Calculated properties

orthorhombic In2 O5 Ta2 (space group Amm2) was studied in PET-MAD, harmonic, on a structure that the potential relaxed and DFT didn't, where its lowest Γ-point optical phonon frequency from a machine-learned potential (negative if imaginary) equals -10 cm^-1, its MLIP highest zone-center phonon frequency without the non-analytical correction equals 965 cm^-1, its MLIP-predicted frequency of the softest cell-doubling mode (negative for an unstable mode) equals -45 cm^-1, its imaginary soft-mode frequency from an ML potential (most negative value, 0 if none) equals -45 cm^-1 and its maximum phonon frequency (machine-learning potential) equals 975 cm^-1.

Within PET-MAD, harmonic, on a structure that the potential relaxed and DFT didn't, trigonal Cu2 Ge2 Te3 (space group P3₁) is found to have a lowest Γ-point optical phonon frequency from a machine-learned potential (negative if imaginary) of 38 cm^-1, a MLIP highest zone-center phonon frequency without the non-analytical correction of 247 cm^-1, a MLIP-predicted frequency of the softest cell-doubling mode (negative for an unstable mode) of 25 cm^-1, an imaginary soft-mode frequency from an ML potential (most negative value, 0 if none) of 0 cm^-1, a maximum phonon frequency (machine-learning potential) of 247 cm^-1 and an average vibrational frequency calculated with a machine-learned force field of 133 cm^-1.

Within PET-MAD, harmonic, on a structure that the potential relaxed and DFT didn't, monoclinic Ir1 Li2 Se5 Te1 (space group P2₁/c) is found to have a lowest Γ-point optical phonon frequency from a machine-learned potential (negative if imaginary) of 35 cm^-1, a MLIP highest zone-center phonon frequency without the non-analytical correction of 380 cm^-1, a MLIP-predicted frequency of the softest cell-doubling mode (negative for an unstable mode) of 22 cm^-1, an imaginary soft-mode frequency from an ML potential (most negative value, 0 if none) of 0 cm^-1, a maximum phonon frequency (machine-learning potential) of 380 cm^-1 and an average vibrational frequency calculated with a machine-learned force field of 162 cm^-1.

monoclinic N5 Na3 Si3 (space group Cm) was studied in a learned potential, harmonic, on a structure that the potential relaxed and DFT didn't, where its lowest Γ-point optical phonon frequency from a machine-learned potential (negative if imaginary) equals 50 cm^-1, its MLIP highest zone-center phonon frequency without the non-analytical correction equals 1109 cm^-1, its MLIP-predicted frequency of the softest cell-doubling mode (negative for an unstable mode) equals 25 cm^-1, its imaginary soft-mode frequency from an ML potential (most negative value, 0 if none) equals 0 cm^-1, its maximum phonon frequency (machine-learning potential) equals 1147 cm^-1 and its average vibrational frequency calculated with a machine-learned force field equals 475 cm^-1.

ScInN (space group P4/nmm) was studied in PET-MAD, harmonic, on a structure that the potential relaxed and DFT didn't, where its lowest Γ-point optical phonon frequency from a machine-learned potential (negative if imaginary) equals -11 cm^-1, its MLIP highest zone-center phonon frequency without the non-analytical correction equals 615 cm^-1, its MLIP-predicted frequency of the softest cell-doubling mode (negative for an unstable mode) equals -11 cm^-1, its imaginary soft-mode frequency from an ML potential (most negative value, 0 if none) equals -11 cm^-1 and its maximum phonon frequency (machine-learning potential) equals 649 cm^-1.

tetragonal Cu4 I2 O1 (space group I4̄2m) was studied in PET-MAD, harmonic, on a structure that the potential relaxed and DFT didn't, where its lowest Γ-point optical phonon frequency from a machine-learned potential (negative if imaginary) equals -25 cm^-1, its MLIP highest zone-center phonon frequency without the non-analytical correction equals 681 cm^-1, its MLIP-predicted frequency of the softest cell-doubling mode (negative for an unstable mode) equals -25 cm^-1, its imaginary soft-mode frequency from an ML potential (most negative value, 0 if none) equals -25 cm^-1 and its maximum phonon frequency (machine-learning potential) equals 681 cm^-1.

Ba2SrGe2 (space group P21/c) was studied in PET-OMat, harmonic, on a structure that the potential relaxed and DFT didn't, where its lowest Γ-point optical phonon frequency from a machine-learned potential (negative if imaginary) equals -12 cm^-1, its MLIP highest zone-center phonon frequency without the non-analytical correction equals 198 cm^-1, its MLIP-predicted frequency of the softest cell-doubling mode (negative for an unstable mode) equals -12 cm^-1, its imaginary soft-mode frequency from an ML potential (most negative value, 0 if none) equals -12 cm^-1 and its maximum phonon frequency (machine-learning potential) equals 198 cm^-1.

orthorhombic Gd2 O5 Sr2 (space group Pbam) was studied in PET-OMat, harmonic, on a structure that the potential relaxed and DFT didn't, where its lowest Γ-point optical phonon frequency from a machine-learned potential (negative if imaginary) equals 40 cm^-1, its MLIP highest zone-center phonon frequency without the non-analytical correction equals 540 cm^-1, its MLIP-predicted frequency of the softest cell-doubling mode (negative for an unstable mode) equals 24 cm^-1, its imaginary soft-mode frequency from an ML potential (most negative value, 0 if none) equals 0 cm^-1, its maximum phonon frequency (machine-learning potential) equals 540 cm^-1 and its average vibrational frequency calculated with a machine-learned force field equals 242 cm^-1.